{"compound": "Ag5(PO4)F2", "space_group": "Amm2", "method": "r2SCAN", "slope of E_g versus pressure [meV/GPa]": 13.8, "theoretical band-gap deformation potential dE_g/d ln V [eV]": -0.98, "theoretical dE_g^dir/d ln V [eV]": 0.53, "bulk modulus under hydrostatic loading [GPa]": 71.1}
{"compound": "BaMgPF", "space_group": "P4/nmm", "method": "r2SCAN", "slope of E_g versus pressure [meV/GPa]": 7.7, "theoretical band-gap deformation potential dE_g/d ln V [eV]": -0.40, "theoretical dE_g^dir/d ln V [eV]": -0.40, "bulk modulus under hydrostatic loading [GPa]": 51.3}
{"compound": "AlY3Te6", "space_group": "No. 36", "method": "r2SCAN+rVV10", "slope of E_g versus pressure [meV/GPa]": -54.1, "theoretical band-gap deformation potential dE_g/d ln V [eV]": 2.46, "theoretical dE_g^dir/d ln V [eV]": 2.46, "bulk modulus under hydrostatic loading [GPa]": 45.5}
{"compound": "Cu3(TeO3)2Br2", "space_group": "C2/m", "method": "r2SCAN+rVV10", "slope of E_g versus pressure [meV/GPa]": 17.3, "theoretical band-gap deformation potential dE_g/d ln V [eV]": -0.40, "theoretical dE_g^dir/d ln V [eV]": -0.47, "slope of ln(magnetic moment) vs. ln(volume)": 0.07, "bulk modulus under hydrostatic loading [GPa]": 23.1}
{"compound": "Ag2SiTe2Se", "space_group": "No. 36", "method": "r2SCAN+rVV10", "slope of E_g versus pressure [meV/GPa]": 49.8, "theoretical band-gap deformation potential dE_g/d ln V [eV]": -2.43, "theoretical dE_g^dir/d ln V [eV]": -2.99, "bulk modulus under hydrostatic loading [GPa]": 48.8}
{"compound": "YPSe4", "space_group": "No. 2", "method": "r2SCAN+rVV10", "slope of E_g versus pressure [meV/GPa]": -136, "theoretical band-gap deformation potential dE_g/d ln V [eV]": 2.53, "theoretical dE_g^dir/d ln V [eV]": 2.58, "bulk modulus under hydrostatic loading [GPa]": 18.6}
{"compound": "Cr2MnGeSe6", "space_group": "No. 146", "method": "r2SCAN", "slope of E_g versus pressure [meV/GPa]": 1.6, "theoretical band-gap deformation potential dE_g/d ln V [eV]": -0.12, "slope of ln(magnetic moment) vs. ln(volume)": 0.49, "bulk modulus under hydrostatic loading [GPa]": 74.5}
{"compound": "zinc cobaltite (ZnCo2O4)", "space_group": "No. 227", "method": "r2SCAN+U", "slope of E_g versus pressure [meV/GPa]": 6.6, "theoretical band-gap deformation potential dE_g/d ln V [eV]": -1.52, "theoretical dE_g^dir/d ln V [eV]": -1.43, "bulk modulus under hydrostatic loading [GPa]": 230}